Relaxed structures from a DFT study of an O vacancy near the interface of ZrO2/SiO2 on Si(001)

They can include metastable forms and reference structures, such as a clean host or a free molecule. Learned potentials proposed many of the starting structures, and made any amorphous part.

A periodic cell (H8O259Si244Zr66, charge +1, net moment 1 μB), relaxed in HSE06:
577
Lattice="10.8885 10.8885 0 -10.8885 10.8885 0 1.0815 -0.3679 38.1182" pbc="T T T"
O 2.862 13.577 0.146
O -2.571 8.09 0.228
O -8.042 13.582 0.164
O -2.575 18.962 0.243
Si -1.441 9.255 0.298
Si -6.871 14.712 0.312
Si 4.037 14.701 0.299
Si 1.96 17.89 0.346
Si -1.45 20.13 0.332
Si 1.583 1.701 0.438
Si 1.986 7.031 0.402
Si -6.822 9.328 0.415
Si 4.097 9.352 0.445
Si 1.592 12.594 0.419
Si -3.692 6.955 0.53
Si -3.666 17.796 0.529
Si -1.718 3.55 0.645
Si -3.369 12.683 0.56
Si 7.505 12.658 0.589
Si -1.704 14.457 0.625
Si 0.231 8.132 1.574
Si -8.076 10.898 1.624
Si 2.82 10.914 1.633
Si 0.237 19.003 1.572
Si 3.007 5.433 1.738
Si -2.432 10.894 1.726
Si -5.219 13.636 1.661
Si 5.669 13.636 1.678
Si 3.007 16.32 1.704
Si -2.586 5.362 1.828
Si 5.63 8.144 1.75
Si -5.278 8.169 1.758
Si 8.456 10.882 1.757
Si 0.092 2.733 1.879
Si 0.1 13.626 1.859
Si -2.569 16.236 1.855
Si -1.112 6.773 3.021
Si -9.371 9.505 3.02
Si 1.521 9.514 3.021
Si -6.626 12.231 2.98
Si 4.262 12.238 2.995
Si -1.101 17.657 3.034
Si 1.547 4.131 3.092
Si -6.57 6.771 3.128
Si 4.33 6.771 3.143
Si 7.012 9.532 3.069
Si -3.878 9.553 3.058
Si 1.555 15.021 3.077
Si -1.118 1.269 3.22
Si -3.974 4.081 3.179
Si -1.117 12.162 3.199
Si -3.976 14.956 3.181
Si -2.5 8.148 4.384
Si -7.986 8.163 4.403
Si 2.904 8.167 4.404
Si -5.272 10.894 4.403
Si 5.615 10.885 4.405
Si -7.966 13.597 4.388
Si 2.921 13.605 4.393
Si -2.493 19.028 4.396
Si -2.55 2.687 4.462
Si -5.264 5.444 4.546
Si 0.203 5.467 4.463
Si -10.642 10.809 4.516
Si 0.243 10.819 4.509
Si -2.547 13.569 4.459
Si 0.215 16.348 4.465
Si -5.257 16.326 4.553
Si -1.167 4.072 5.796
Si 4.241 4.053 5.82
Si -3.847 6.815 5.815
Si 1.56 6.823 5.8
Si -6.613 9.519 5.779
Si -1.165 9.478 5.81
Si 4.273 9.519 5.784
Si -9.29 12.236 5.804
Si -3.916 12.226 5.801
Si 1.595 12.24 5.804
Si 6.97 12.225 5.799
Si 4.241 14.947 5.821
Si -1.163 14.956 5.794
Si -3.842 17.696 5.823
Si 1.563 17.709 5.804
Si -1.162 20.362 5.819
Si -2.534 10.864 7.136
Si 8.354 10.865 7.136
Si 0.207 2.708 7.151
Si -2.509 5.432 7.182
Si 2.902 5.449 7.154
Si 0.196 8.14 7.182
Si -5.236 8.171 7.157
Si 5.653 8.168 7.158
Si -7.945 10.884 7.18
Si 2.94 10.887 7.18
Si -5.258 13.596 7.161
Si 0.206 13.596 7.154
Si 5.628 13.596 7.159
Si -2.503 16.315 7.185
Si 2.905 16.339 7.16
Si 0.199 19.024 7.188
Si -1.18 1.344 8.495
Si -3.898 4.063 8.517
Si 1.552 4.095 8.512
Si -6.6 6.791 8.514
Si 4.287 6.788 8.511
Si -9.325 9.509 8.52
Si -3.87 9.526 8.525
Si 1.56 9.511 8.519
Si 7.019 9.526 8.524
Si -6.583 12.247 8.546
Si -1.181 12.231 8.496
Si 4.304 12.248 8.546
Si -3.896 14.95 8.519
Si 1.553 14.984 8.514
Si -1.155 6.79 8.556
Si -1.152 17.675 8.56
Si 2.946 2.767 9.861
Si 0.202 5.426 9.907
Si 5.642 5.428 9.883
Si -7.942 8.164 9.882
Si -2.529 8.16 9.904
Si 2.945 8.164 9.879
Si 8.36 8.159 9.903
Si -5.201 10.894 9.895
Si 0.161 10.852 9.852
Si 5.687 10.895 9.893
Si 11.051 10.852 9.85
Si -2.545 13.579 9.879
Si 8.343 13.581 9.877
Si 2.946 13.655 9.863
Si 0.205 16.313 9.912
Si 5.642 16.317 9.885
Si 1.554 1.363 11.098
Si 1.553 12.251 11.099
Si -1.21 4.07 11.222
Si -3.907 6.799 11.246
Si 1.579 6.806 11.241
Si 6.981 6.798 11.244
Si -6.539 9.517 11.225
Si 4.349 9.517 11.222
Si -1.208 14.956 11.223
Si 1.581 17.694 11.244
Si 4.31 4.09 11.295
Si -1.189 9.524 11.289
Si 9.7 9.524 11.288
Si -3.867 12.231 11.313
Si 7.021 12.233 11.31
Si 4.31 14.979 11.296
Si -7.927 10.96 12.428
Si 2.962 10.959 12.427
Si 0.169 2.641 12.46
Si 0.169 13.528 12.463
Si -2.556 5.45 12.603
Si 2.962 5.505 12.631
Si 0.216 8.161 12.603
Si -2.555 16.337 12.601
Si 2.962 16.393 12.635
Si 0.216 19.05 12.603
Si -5.211 8.165 12.662
Si 5.678 8.165 12.66
Si -2.561 10.837 12.725
Si 8.328 10.838 12.723
Si -5.215 13.606 12.684
Si 5.674 13.607 12.684
Si 1.527 4.032 13.733
Si 1.528 14.919 13.736
Si -9.226 9.594 13.773
Si 1.663 9.592 13.773
Si -1.163 6.807 13.956
Si -6.616 12.193 13.953
Si -1.108 12.199 13.961
Si 4.273 12.191 13.952
Si 9.78 12.201 13.958
Si -1.162 17.694 13.954
Si -6.639 6.91 14.083
Si 4.25 6.909 14.08
Si -3.879 14.997 14.056
Si 7.006 15 14.058
Si -3.886 9.466 14.178
Si 7.003 9.466 14.175
Si 2.62 2.514 15.098
Si 0.04 5.17 15.09
Si 2.622 13.4 15.098
Si 0.04 16.057 15.09
Si 0.561 0.181 15.192
Si -2.167 2.959 15.223
Si -7.611 8.771 15.246
Si 3.279 8.769 15.245
Si 0.563 11.067 15.192
Si -2.167 13.846 15.226
Si 5.858 5.759 15.347
Si -5.793 10.394 15.253
Si 5.097 10.392 15.252
Si -5.034 5.762 15.353
Si -2.645 7.838 15.5
Si 8.245 7.837 15.497
O 1.561 1.392 15.632
O 1.563 12.278 15.632
O -1.052 4.077 15.698
O -1.053 14.965 15.699
O -3.822 6.756 15.803
O 7.066 6.757 15.799
H 0.822 5.793 16.18
H 0.821 16.682 16.18
O 3.045 3.324 16.443
O 3.05 14.206 16.445
O 0.327 10.253 16.601
O -2.712 13.091 16.572
O 8.178 13.091 16.568
O 0.325 21.145 16.6
O 2.505 8.661 16.722
H -5.514 10.821 16.654
H 5.376 10.82 16.653
O 2.503 19.553 16.723
O 5.139 5.398 16.766
O 5.133 16.297 16.773
O -1.975 8.096 16.992
O -1.974 18.981 16.989
Si 1.302 9.371 17.567
Si 1.3 20.264 17.568
Si 2.595 3.395 17.991
O -0.839 5.94 18.05
Si 2.596 14.278 17.992
O -4.4 14.444 17.977
O 6.495 14.458 17.966
O 1.081 4.007 18.132
Si -3.009 13.625 18.066
Si 7.878 13.628 18.061
O 1.082 14.893 18.129
O -0.833 16.828 18.051
Si 5.325 4.655 18.175
Si -1.089 7.529 18.237
Si 5.324 15.547 18.178
Si -1.088 18.417 18.235
O 0.348 8.266 18.261
O 0.347 19.158 18.262
O -1.649 3.502 18.543
O -1.649 14.393 18.542
O -8.222 12.806 18.619
O 2.657 12.802 18.622
O 3.835 4.214 18.669
Si -0.374 4.52 18.689
O -8.911 10.274 18.735
O 1.98 10.268 18.735
O 3.837 15.095 18.672
Si -0.371 15.407 18.688
O 7.488 12.429 19.048
O -3.385 12.427 19.06
O -4.958 5.581 19.367
O 5.938 5.583 19.357
Si -8.82 11.661 19.564
Si 2.066 11.653 19.567
O -1.848 7.78 19.682
O -1.852 18.662 19.678
O 0.566 1.27 19.95
O 0.566 12.14 19.967
O -4.237 10.134 20.065
O 6.659 10.13 20.059
O -0.165 4.758 20.27
Si -3.341 11.474 20.345
Si 7.542 11.479 20.334
O -0.16 15.636 20.27
O 9.127 11.167 20.546
O -1.759 11.143 20.554
Si -4.514 5.223 20.882
O -7.951 11.499 20.918
O 2.94 11.494 20.918
Si -4.512 16.105 20.872
Si -0.483 1.049 21.128
Si -0.488 11.92 21.143
O -3.064 4.587 21.173
O -3.063 15.47 21.168
Si -1.677 8.023 21.279
Si -1.679 18.901 21.275
Zr -4.901 8.842 21.375
Zr 5.987 8.833 21.361
O -5.6 15.069 21.517
O 5.29 15.077 21.535
O -4.531 6.692 21.588
O 6.348 6.681 21.585
O -0.508 8.977 21.678
O -3.798 12.127 21.745
O 7.073 12.137 21.728
O -0.519 19.866 21.672
O 3.264 5.791 21.77
O 3.263 16.68 21.776
Zr -1.159 4.5 21.882
Zr -1.159 15.376 21.877
O -0.842 2.436 21.96
O -6.738 8.27 21.995
O 4.147 8.267 22.004
O -0.854 13.31 21.962
O -1.553 6.621 22.142
O -3.027 8.598 22.086
O 7.856 8.583 22.079
O -1.553 17.498 22.135
O 2.865 3.18 22.247
O 1.561 18.608 22.25
Si 3.905 4.396 22.282
O 1.557 7.713 22.265
O 2.858 14.071 22.252
Si 3.9 15.286 22.293
O 0.188 0.313 22.411
O 0.179 11.194 22.438
Si 3.025 7.21 22.485
Si 3.026 18.105 22.481
O -5.496 10.318 22.68
O 5.412 10.292 22.673
Zr -7.731 11.948 22.829
Zr 3.135 11.956 22.828
O 0.402 4.828 23.242
Zr 0.699 9.249 23.219
Zr 0.698 20.146 23.203
O 0.385 15.683 23.259
Zr -3.301 6.665 23.408
O -8.291 9.996 23.387
O 2.591 9.994 23.383
Zr -3.306 17.541 23.397
Zr -4.294 11.78 23.638
Zr 6.591 11.774 23.62
O 4.882 12.84 23.68
O -5.986 12.863 23.7
O 1.622 1.842 23.828
O 1.607 12.744 23.836
O 3.868 4.619 23.937
O 3.86 15.504 23.949
O -4.413 15.923 23.943
Zr -0.444 1.586 24.029
O -2.028 4.911 24.035
O -4.416 5.055 23.951
Zr -0.446 12.477 24.044
O -2.034 15.792 24.039
O -2.472 12.95 24.117
O 8.42 12.925 24.098
O 3.346 18.12 24.148
O 3.347 7.228 24.154
O -4.999 7.646 24.152
O 5.89 7.632 24.157
Zr -6.433 9.234 24.237
Zr 4.444 9.228 24.229
Zr 1.862 3.855 24.253
Zr 1.861 14.749 24.278
Zr -0.461 6.057 24.839
O 0.58 7.868 24.789
O 10.632 10.658 24.82
Zr -0.475 16.937 24.85
O 0.571 18.743 24.767
O -2.168 7.474 24.89
O -0.272 10.688 24.886
O -2.167 18.355 24.87
O -4.632 10.192 25.013
O 6.222 10.185 25.009
Zr 5.035 5.954 25.096
Zr 7.513 14.542 25.138
Zr 5.037 16.855 25.108
O -7.144 11.238 25.206
O 3.709 11.235 25.211
Zr -3.358 14.555 25.152
O 0.129 3.106 25.35
O 0.112 13.967 25.404
O 1.386 5.512 25.567
O 6.583 12.606 25.63
O 1.375 16.395 25.57
O -4.284 12.608 25.67
Zr -6.331 13.109 25.843
Zr 4.549 13.101 25.828
O 2.736 3.05 26.004
O 2.721 13.93 26.022
Zr 2.152 7.337 26.136
O -7.192 8.787 26.13
O 3.713 8.79 26.145
O -5.271 14.929 26.065
O 5.592 14.938 26.07
Zr 2.13 18.236 26.118
O 6.713 6.268 26.447
O -4.194 6.317 26.468
O 3.774 6.049 26.648
O 8.607 9.795 26.612
O 3.745 16.959 26.636
O -1.094 6.051 26.722
O -2.267 9.79 26.679
O -1.117 16.91 26.723
Zr -2.583 7.607 26.902
Zr 8.312 7.601 26.879
Zr -0.354 10.462 26.943
Zr 10.515 10.474 26.87
Zr -4.056 10.7 26.902
Zr 6.805 10.651 26.886
O 1.478 0.815 26.977
O -2.894 3.792 27.039
O 1.282 9.155 27.023
Zr -7.857 10.489 27.017
Zr 3.036 10.49 27.039
O 1.473 11.699 27.004
O 1.264 20.048 26.98
O -0.949 1.511 27.142
O -2.878 14.632 27.105
Zr 0.957 2.759 27.254
O -0.941 12.398 27.306
Zr 0.963 13.644 27.289
O -6.134 11.781 27.488
O 4.736 11.791 27.473
O 6.545 8.815 27.718
O -4.433 8.898 27.723
Zr -4.392 4.949 28.027
Zr -4.414 15.832 28.008
O -0.929 18.857 28.147
O 1.92 6.903 28.198
O -0.899 7.97 28.176
O 1.866 17.794 28.203
O -0.488 3.966 28.328
O 7.294 12.042 28.298
O -3.56 12.022 28.424
O -0.469 14.881 28.396
Zr -1.992 2.542 28.509
O 2.254 3.808 28.46
O 2.265 14.721 28.461
Zr -1.98 13.518 28.563
O -5.953 14.531 28.579
O 4.924 14.556 28.614
Zr 3.355 16.433 28.63
Zr 3.354 5.493 28.652
O -2.852 6.196 28.673
O -2.883 17.088 28.68
Zr -0.923 5.905 28.899
O -5.679 6.429 28.963
O 5.222 6.381 28.991
O -8.068 9.684 28.957
O 2.807 9.717 29.029
O 10.604 10.379 28.976
Zr -0.954 16.855 28.981
Zr 0.857 8.528 29.133
O -0.227 10.371 29.062
Zr 0.84 19.466 29.092
Zr 5.646 12.789 29.336
Zr -5.317 12.733 29.364
O 0.898 1.919 29.458
O 1.006 12.764 29.539
Zr 5.84 8.299 29.571
Zr -5.185 8.389 29.555
O -3.605 14.3 29.64
O 7.306 14.359 29.561
O 5.464 10.439 29.79
O -5.541 10.503 29.898
O -7.213 12.396 30.03
O 3.796 12.375 30.054
O 0.207 6.967 30.27
Zr 2.464 13.89 30.33
O 0.087 18.04 30.339
Zr 2.331 2.991 30.371
O 9.267 12.779 30.413
O 2.949 5.09 30.549
O -3.556 8.239 30.508
O 3.034 16.026 30.538
O 7.396 8.129 30.645
Zr 3.684 10.334 30.675
Zr -7.399 10.359 30.69
Zr 10.867 11.453 30.667
Zr 0.181 11.326 30.791
O -1.206 13.284 30.768
O -1.377 4.688 30.932
O -1.428 15.727 30.892
O 1.048 20.431 30.946
O -6.623 8.445 31.049
O 4.463 8.455 31.072
O 1 9.381 31.061
O 5.896 13.347 31.431
O -5.18 13.47 31.431
Zr 7.931 14.134 31.577
Zr -3.206 14.261 31.642
Si -0.51 14.596 31.578
O 1.064 14.757 31.653
O 1.86 0.999 31.78
O 1.016 3.767 31.786
O 2.006 11.771 31.808
Si -3.182 8.404 32.071
Si -0.343 4.554 32.151
Si 7.692 8.367 32.213
O 3.538 14.204 32.222
O 3.397 3.369 32.321
O -3.82 4.896 32.298
O -1.689 7.905 32.276
Zr 0.282 7.907 32.342
O -1.056 11.003 32.323
O -3.904 15.936 32.314
Zr 0.2 19.165 32.314
O 2.408 7.229 32.44
O 9.883 10.744 32.356
O -3.442 9.942 32.468
O 7.431 9.923 32.542
O 1.905 18.049 32.509
O -1.742 18.688 32.512
O -3.15 12.575 32.648
Zr 2.797 16.126 32.648
Zr 2.476 5.206 32.663
Si 4.872 13.445 32.694
Si -6.166 13.47 32.729
O 0.311 5.864 32.815
O -7.923 9.858 32.817
O 7.947 12.547 32.756
O -4.303 7.55 32.903
O 3.22 9.836 32.872
Si -2.514 11.148 33.022
O -6.705 11.966 33.042
O 6.457 7.622 33.057
Zr -7.104 7.899 33.117
Si 8.455 11.065 33.089
Si -8.252 11.401 33.148
O 4.319 11.965 33.083
O -1.053 14.393 33.123
O 4.684 5.953 33.235
Zr 4.051 7.973 33.193
Si 2.8 11.361 33.186
O 4.765 16.819 33.195
O -1.103 3.628 33.276
Si -4.47 5.955 33.302
Si 6.309 5.989 33.405
O -5.487 14.164 34.035
O 5.45 14.169 34.03
O 0.256 8.745 34.134
O 0.199 19.721 34.206
O 1.858 0.809 34.493
O 1.957 11.654 34.491
O 2.202 16.074 34.535
O 2.382 5.236 34.613
O -2.597 11.029 34.647
O -3.69 5.83 34.72
O 8.343 10.955 34.717
O 7.134 5.822 34.782
Si -0.868 14.333 34.786
Si -0.897 3.459 34.937
O 3.376 7.638 35.026
O 3.239 18.447 34.982
O 0.621 13.742 35.216
O 0.622 2.907 35.294
O -2.104 13.458 35.333
O -1.233 15.829 35.278
O -1.655 7.473 35.441
O 8.797 13.402 35.428
O 3.482 2.499 35.522
O -1.251 4.922 35.505
O 3.499 13.413 35.501
O -1.723 18.38 35.471
Si -0.172 8.159 35.574
Si 1.964 12.835 35.617
Si 5.133 13.641 35.56
Si -5.784 13.655 35.58
Si 2.265 17.293 35.605
Si -0.237 19.066 35.606
Si 1.938 1.95 35.651
Si -2.408 6.061 35.694
Si 2.402 6.474 35.654
Si 7.85 12.118 35.735
Si -3.039 12.178 35.698
O 6.231 12.42 35.67
O -4.66 12.464 35.691
Si -2.393 16.92 35.667
O 0.904 7.011 35.924
O 0.788 17.861 35.915
O -0.115 9.228 36.818
O 5.457 14.632 36.811
O -5.472 14.659 36.821
O -0.137 20.117 36.858
O 1.858 1.244 37.102
O 2.827 5.892 37.104
O 1.869 12.15 37.079
O 2.742 16.743 37.059
O -3.032 5.989 37.185
O -2.657 11.726 37.186
O 8.177 11.671 37.238
O -2.918 16.754 37.189
H -5.091 9.542 37.328
H 5.819 9.557 37.348
H -0.164 3.602 37.429
H -0.184 14.532 37.401
O -6.812 7.822 38.034
O 4.09 7.857 38.084
